With r²SCAN, we obtain for an additional Ag atom in carbon-doped oxide (SiCOH) with one methyl per Si atom (q = +1, mean over supercells) (remark: the glass is a bond-switching model) a Bader charge of Ag at the migration saddle point of 0.71 e, a total spin moment at the transition state (TS) of the hop of 0.0 μB, a shortest interatomic distance to Ag at the migration transition state of 2.11 Å and a glass strain energy at the top of the migration barrier of 0.47 eV.

With r²SCAN, we obtain for a single Ag impurity atom in a bond-switched amorphous SiO2 network at ordinary density (net charge +2, mean of per-cell minimum-energy sites) (remark: the glass is a bond-switching model) a Bader charge of Ag of 0.98 e and a net magnetic moment (spin) of 1 μB.

Calculations on an extra Ag atom in amorphous sp²-bonded BN (charge -1, mean over cells' lowest sites) with r²SCAN (remark: the glass is a bond-switching model; the guest binds to a flaw of the glass in some cells; charge or spin leaves the guest in some cells) yield a Bader charge of Ag of 0.40 e and a net magnetic moment (spin) of 0.0 μB.

With r²SCAN, we obtain for Ag diffusing by the vacancy mechanism in orthorhombic molybdenum hemicarbide (Mo2C) (No. 60) (on the Mo site, paired with a V_Mo, axes a < c < b) a Bader atomic charge of silver in the transition-state configuration of 0.04 e, a magnetic moment of Ag at the transition state of 0 μB, a relaxation volume at the saddle point of -5.1 Å3, a shortest Ag-C interatomic distance at the saddle point of 2.23 Å and a shortest Ag-Mo interatomic distance at the saddle point of 2.85 Å.

Calculations on an extra Ag atom in amorphous ZrSiO4 (charge +1, mean over cells' lowest sites) with r²SCAN (remark: a learned potential made the glass) yield a Bader charge of Ag of 0.72 e and a net magnetic moment (spin) of 0.0 μB.

Calculations on silver interstitial in amorphous LaAlO3 (net charge +1, mean of per-cell minimum-energy sites) with r²SCAN (remark: a learned potential made the glass) yield a Bader charge of Ag of 0.55 e and a net magnetic moment (spin) of 0.0 μB.

Calculations on a surface Ag atom (bonded to 9 Ag, and to Mo of the adsorbate; 0.1 Å below the adsorbate-free surface's top heavy atom) beside the adsorbed product of the step MoO2Cl2 → MoO2Cl* + Cl* on Ag(111) (clean surface) (0.87 nm⁻² coverage) with r2SCAN on r2SCAN+rVV10 geometries (remark: the product may have lower forms) yield a net Bader charge of the silver atom in the ground state of -0.15 e and a Bader atomic charge q(Ag) in the core-hole final state, hole charge counted of 0.25 e.

Calculations on silver interstitial in amorphous HfSiO4 (q = 0, mean over supercells) with r²SCAN (remark: a learned potential made the glass) yield a Bader charge on the silver (Ag) atom before migration of 0.31 e, a total magnetization at the starting point of the migration path of 1 μB, a shortest interatomic distance to Ag in the initial state of migration of 2.47 Å and an E_strain of the glass (initial state of migration) of 1.07 eV.